DFT results

formula  case  method  remark  reaction energy without zero-point or thermal corrections [eV]  ΔG at 200 °C with each gas at 1 bar [eV]  ΔG at 300 °C with each gas at 1 bar [eV]  ΔG at 400 °C with each gas at 1 bar [eV]
overall reaction RhF6 (g) + 3H2 (g) → Rh (s) + 6HF (g)  -  optB88-vdW//rev-vdW-DF2  this method missed its lab check, putting depositions too far uphill  -6.94  -8.14  -8.47  -8.79
reaction 3 Ni(CH2CHCH2)2(g) + SiH4(g) → Ni3Si(s) + 5 CH3CHCH2(g) + CH2CCH2(g)  -  RPBE//rev-vdW-DF2  this method missed its lab check, putting depositions too far uphill  -4.96  -6.54  -6.93  -7.30
reaction Ti(N(CH3)2)4(g) + Al(CH3)3(g) → TiAl(s) + 4 HCN(g) + 1/2 H2(g) + 7 CH4(g)  -  RPBE//rev-vdW-DF2  this method missed its lab check, putting depositions too far uphill  2.17  -4.59  -5.84  -7.08
reaction Ru(EtCp)2(g) → Ru(s) + 19/2 C(s) + 9/2 CH4(g)  -  RPBE//rev-vdW-DF2  this method missed its lab check, putting depositions too far uphill  -3.83  -6.12  -6.54  -6.95
reaction Ru(C6H6)(tmm)(g) + 11 O3(g) → Ru(s) + C6H6(g) + 4 CO2(g) + 11 O2(g) + 3 H2O(g)  tmm: trimethylenemethane  r2SCAN+rVV10//rev-vdW-DF2  this method missed its lab check, putting depositions too far uphill  -44.23  -48.87  -49.88  -50.86
reaction 2 Ru(CO)5(g) + 3 SiH4(g) → Ru2Si3(s) + 10 CO(g) + 6 H2(g)  -  optB88-vdW//rev-vdW-DF2  this method missed its lab check, putting depositions too far uphill  3.54  -3.83  -5.22  -6.61
reaction Ru(EtCp)2(g) + [Al(CH3)2Cl]2(g) → RuAl(s) + Al(CH3)Cl2(g) + 2.12 cyclo[C(CHCH3)CHCHCHCH](g) + 7/10 H2(g) + 2.16 CH4(g)  -  rev-vdW-DF2  this method missed its lab check, putting depositions too far uphill  1.63  -1.43  -2.00  -2.57
reaction Pt(CH2CHCH2)2(g) + SiH3CH3(g) → PtSi(s) + CH3CHCH2(g) + C2H4(g) + C2H2(g) + 2 H2(g)  -  RPBE//rev-vdW-DF2  this method missed its lab check, putting depositions too far uphill  0.60  -1.64  -2.06  -2.47
reaction 4 CoAl(s) + Co(iPr-amd)2(g) → 4 AlN(s) + 5 Co(s) + 15/2 C(s) + 17/2 CH4(g)  iPr-amd: N,N'-diisopropylacetamidinate  r2SCAN+rVV10//rev-vdW-DF2  this method missed its lab check, putting depositions too far uphill  -13.03  -18.20  -19.11  -20.00
reaction Ti(CH3)2Cp2(g) + 2 SiH2I2(g) → TiSi2(s) + 12/5 CpH(g) + 4/5 H2(g) + 4 HI(g)  -  r2SCAN+rVV10//rev-vdW-DF2  this method missed its lab check, putting depositions too far uphill  4.26  1.30  0.76  0.23
reaction Ir(CH2CHCHCH2)Cp(g) + 47/2 O3(g) → Ir(s) + 9 CO2(g) + 47/2 O2(g) + 11/2 H2O(g)  -  optB88-vdW//rev-vdW-DF2  this method missed its lab check, putting depositions too far uphill  -82.65  -91.50  -93.45  -95.34
reaction 2 MoO2Br2(g) + SiH(CH3)3(g) → Mo(s) + MoOBr2(g) + SiBr2(g) + 3 CO(g) + 5 H2(g)  -  RPBE//rev-vdW-DF2  this method missed its lab check, putting depositions too far uphill  9.21  3.66  2.72  1.76
reaction Ti(C6H6)2(g) + 3 Al(CH3)3(g) + 9/2 H2(g) → Al3Ti(s) + 2 C6H6(g) + 9 CH4(g)  -  r2SCAN+rVV10//rev-vdW-DF2  this method missed its lab check, putting depositions too far uphill  -8.08  -7.90  -8.03  -8.12
the reaction WCl6(g) + 5/3 Si3H8(g) → WSi2(s) + 3 SiCl2(g) + 20/3 H2(g)  -  RPBE//rev-vdW-DF2  this method missed its lab check, putting depositions too far uphill  -0.76  -5.19  -6.02  -6.85
the reaction NbI5(g) + 13/2 Si2H6(g) → NbSi2(s) + 5/4 SiI4(g) + 39/4 SiH4(g)  -  optB88-vdW//rev-vdW-DF2  this method missed its lab check, putting depositions too far uphill  -2.27  -3.83  -4.12  -4.38
reaction Ta((CH3)3CN)(N(CH3)2)3(g) + 3 SiH2Cl2(g) → TaSi2(s) + CH3C(CH2)CH3(g) + 2 CH3NCH2(g) + SiCl2(g) + 2 HCN(g) + 9/2 H2(g) + 4 HCl(g)  -  r2SCAN+rVV10//rev-vdW-DF2  this method missed its lab check, putting depositions too far uphill  12.25  4.08  2.64  1.19